First-principles data

ThSi2-type YSi2 [I41/amd], +1.5% biaxial strain in the (001) plane by HSE06 hybrid DFT → density of states N(E) averaged over approximately E$_{F}$ ± 0.2 eV 0.335 states/eV per atom, E$_{strain}$ 1.872 meV per atom, average in-plane normal stress (+ tensile, − compressive) 0.768 GPa
In2Ga3N3Bi2 [R3m] by HSE06 hybrid DFT → density of states N(E) averaged over approximately E$_{F}$ ± 0.2 eV 0.265 states/eV per atom
CaLaCu [Cmcm] by DFT (PBEsol) → density of states N(E) averaged over approximately E$_{F}$ ± 0.2 eV 1.087 states/eV per atom, Voigt–Reuss–Hill shear modulus 11.69 GPa, Hill-averaged Young's modulus 30.75 GPa, ν$_{H}$ 0.316, speed of sound (longitudinal, polycrystalline) 3.072 km/s, speed of sound (shear waves, polycrystal) 1.594 km/s
LaPdMnGe$_{2}$ [I$\bar{4}$m2] by DFT (PBEsol) → density of states N(E) averaged over approximately E$_{F}$ ± 0.2 eV 0.510 states/eV per atom, DOS spin polarization near E$_{F}$ -1.41 %, maximum site-projected spin moment 3.363 μ_B